Calculated properties

A Ga atom (bonded to 4 O; 3.72 Å from the defect) at interstitial H (charge -1; as a hydroxyl; nearest metals Zn at 2.6 Å, In at 2.8 Å, Ga at 2.9 Å, Ga at 2.9 Å and In at 3.1 Å) in low-density non-crystalline InGaZnO₄ (mass density 5.53 g/cm³) was studied in DFT (r2SCAN) (remark: such values missed their lab check; a learned potential made the glass; it may ionize in a larger cell; metals trap two of the electrons, and in HSE06 such forms are almost never as stable as charge +1; the sign means little, as η is near 1), where its gallium-71 quadrupolar coupling C_Q equals -17.3 MHz and its EFG asymmetry parameter η equals 0.93.
Within DFT (r2SCAN), a Ga atom (bonded to 4 O; 3.68 Å from the defect) at interstitial H (charge -1; as a hydroxyl; nearest metals Zn at 2.5 Å, In at 2.8 Å, In at 2.8 Å, Ga at 3.0 Å and Ga at 3.1 Å) in In-Ga-Zn oxide (amorphous, 4:1:1 metal atomic ratio) (remark: such values missed their lab check; a learned potential made the glass; it may ionize in a larger cell; metals trap two of the electrons, and in HSE06 such forms are almost never as stable as charge +1) is found to have a gallium-71 quadrupolar coupling C_Q of 22.5 MHz and an EFG asymmetry parameter η of 0.21.
Within LAK on r2SCAN geometries, a Ga atom (bonded to 4 O; 2.24 Å from the defect) at an O vacancy holding one H (charge +1; as H on metal; the missing O was bonded to 1 In, 1 Ga and 2 Zn; nearest metals In at 1.9 Å, Zn at 2.0 Å, Zn at 2.1 Å, Ga at 2.2 Å and Ga at 3.6 Å) in amorphous In-Ga-Zn oxide (In:Ga:Zn = 2:1:1) (remark: such values missed their lab check; a learned potential made the glass) is found to have a gallium-71 quadrupolar coupling C_Q of -14.7 MHz.
A Ga atom (bonded to 4 O at 1.79 to 1.88 Å) in Ga₂O₃ with an amorphous structure (pristine, quenched model 2) was studied in HSE06 on r2SCAN geometries (remark: such values missed their lab check; a learned potential made the glass), where its gallium-71 quadrupolar coupling C_Q equals 38.4 MHz.
A Ga atom (bonded to 4 O; 2.49 Å from the defect) at interstitial H (charge +1; as a hydroxyl; nearest metals Ga at 2.4 Å, Ga at 2.5 Å, Ga at 2.5 Å, Ga at 2.7 Å and In at 3.2 Å) in amorphous In-Ga-Zn oxide (In:Ga:Zn = 1:3:2) was studied in LAK on r2SCAN geometries (remark: such values missed their lab check; a learned potential made the glass), where its gallium-71 quadrupolar coupling C_Q equals -17.5 MHz.
A Ga atom (bonded to 4 O; 3.42 Å from the defect) at interstitial H (charge +1; as a hydroxyl; nearest metals Ga at 2.2 Å, Ga at 2.3 Å, Ga at 2.6 Å, Ga at 2.8 Å and Ga at 3.4 Å) in non-crystalline Ga-Zn oxide of metal composition Ga:Zn = 2:1 was studied in LAK on r2SCAN geometries (remark: such values missed their lab check; a learned potential made the glass), where its gallium-71 quadrupolar coupling C_Q equals 15.4 MHz.
A Ga atom (bonded to 5 O at 1.89 to 1.94 Å) in non-crystalline Ga-Zn oxide of metal composition Ga:Zn = 5:1 (pristine, quenched model 2) was studied in LAK on r2SCAN geometries (remark: such values missed their lab check; a learned potential made the glass), where its gallium-71 quadrupolar coupling C_Q equals 14.2 MHz.
Within LAK on r2SCAN geometries, a Ga atom (bonded to 4 O; 2.50 Å from the defect) at an O vacancy holding one H (charge -1; as H on metal; the missing O was bonded to 1 In, 1 Ga and 1 Zn; nearest metals Zn at 1.8 Å, In at 1.8 Å, In at 2.8 Å, In at 2.9 Å and Ga at 3.1 Å) in In-Ga-Zn oxide (amorphous, 4:2:3 metal atomic ratio) (remark: such values missed their lab check; a learned potential made the glass; metals trap two of the electrons, and in HSE06 such forms are almost never as stable as charge +1; the sign means little, as η is near 1) is found to have a gallium-71 quadrupolar coupling C_Q of 14.7 MHz.